Calculated properties

[PBEsol] LaBr2Cl (space group Pm, #6): average distance between La and its 9 nearest neighbours = 3.033 Å